DFT results

We ran HSE06 on Sr$_{4}$Cu$_{2}$O$_{7}$ (C2/m, no. 12) (temperature: 600) and found that its lattice thermal conductivity in its best direction at 600 K by the Boltzmann equation in HSE06 is 1.57 W/(m K), its mean lattice thermal conductivity with one isotope of each element at 600 K by the Boltzmann equation in HSE06 is 1.31 W/(m K), its share of the heat-carrying phonons' scattering that is by four-phonon collisions at 600 K by the Boltzmann equation in HSE06 is 13.5 %, its free path beyond which half of the heat is carried at 600 K by the Boltzmann equation in HSE06 is 8.4 nm, its lattice thermal conductivity along a at 600 K by the Boltzmann equation in HSE06 is 1.19 W/(m K) and its lattice thermal conductivity along b at 600 K by the Boltzmann equation in HSE06 is 1.18 W/(m K).
We ran HSE06 on Mg$_{2}$Cr$_{2}$VO$_{2}$(PO$_{4}$)$_{3}$ (P1, no. 1) (temperature: 600) (remark: without scattering by spins) and found that its lattice thermal conductivity in its best direction at 600 K by the Boltzmann equation in HSE06 is 2.85 W/(m K), its mean lattice thermal conductivity with one isotope of each element at 600 K by the Boltzmann equation in HSE06 is 2.58 W/(m K), its lattice thermal conductivity along a at 600 K by the Boltzmann equation in HSE06 is 2.80 W/(m K), its lattice thermal conductivity along b at 600 K by the Boltzmann equation in HSE06 is 2.74 W/(m K) and its lattice thermal conductivity along c at 600 K by the Boltzmann equation in HSE06 is 2.32 W/(m K).